compound	system	theory	remark	result
a bilayer of SnSSe (S-Sn-Se from the bottom) in AbC BcA stacking	sites lettered from the bottom, anions in capitals	optB86b-vdW	not checked against measurements; sensitive to the choice of valence shells	stacking energy relative to AbC AbC 24.45 meV per unit cell; distance from the top atomic plane of the lower layer to the bottom atomic plane of the upper layer 3.084 Å
a bilayer of ZrSSe (Se-Zr-S from the bottom) on PtSe2 midway between AbC AbC and AbC BcA stacking	sites lettered from the bottom, anions in capitals, strained to a common lattice	HSE06-D3(BJ) on r2SCAN+rVV10 geometries	not checked against measurements; sensitive to the layer spacing, which this method didn't relax	stacking energy relative to AbC AbC 56.01 meV per unit cell
monolayer SnSSe on monolayer ZrSe2, Se-Sn-S from the bottom, in the stacking halfway between AbC AbC and AbC BcA	stacking listed bottom to top, anions in uppercase, layers strained to a common in-plane lattice constant	optB86b-vdW	not checked against measurements; sensitive to the choice of valence shells	stacking energy relative to AbC AbC 24.95 meV per unit cell; distance from the top atomic plane of the lower layer to the bottom atomic plane of the upper layer 3.139 Å
parallel MgBr2 on HfSe2 bilayer at the 50% point between AbC AbC and AbC BcA stacking	stacking listed bottom to top, anions in uppercase, layers strained to a common in-plane lattice constant	optB86b-vdW	not checked against measurements; sensitive to the choice of valence shells	stacking energy relative to AbC AbC 17.19 meV per unit cell; distance from the top atomic plane of the lower layer to the bottom atomic plane of the upper layer 3.316 Å
parallel bilayer of CdI2-type ZnCl2 midway between AbC AbC and AbC BcA stacking	stacking written from the bottom layer up, anion sites capitalized	r2SCAN+rVV10	not checked against measurements	stacking energy relative to AbC AbC 9.64 meV per unit cell; distance from the top atomic plane of the lower layer to the bottom atomic plane of the upper layer 3.194 Å
a bilayer of ZrSSe (S-Zr-Se from the bottom) on ZrSe2 midway between AbC AbC and AbC BcA stacking	sites lettered from the bottom, anions in capitals, strained to a common lattice	rev-vdW-DF2	not checked against measurements; sensitive to the choice of valence shells	stacking energy relative to AbC AbC 30.18 meV per unit cell; distance from the top atomic plane of the lower layer to the bottom atomic plane of the upper layer 3.110 Å
parallel bilayer of CdI2-type ZnBr2 on ZrS2 with its upper layer shifted 5/12 of the cell's long diagonal from AbC CaB stacking	lateral sites named A, B, C from below, anions in upper case, cations in lower case, layers strained to a common in-plane lattice, AbC AbC at 1/3	r2SCAN+rVV10	not checked against measurements	stacking energy relative to AbC AbC 7.96 meV per unit cell; distance from the top atomic plane of the lower layer to the bottom atomic plane of the upper layer 3.208 Å; potential step ΔV (upper minus lower vacuum) 86.9 mV
parallel MgCl2/PtS2 bilayer (MgCl2 on top) in AbC CaB stacking	stacking listed bottom to top, anions in uppercase, layers strained to a common in-plane lattice constant	optB86b-vdW	not checked against measurements	stacking energy relative to AbC AbC 59.80 meV per unit cell; distance from the top atomic plane of the lower layer to the bottom atomic plane of the upper layer 3.642 Å; potential step ΔV (upper minus lower vacuum) 88.7 mV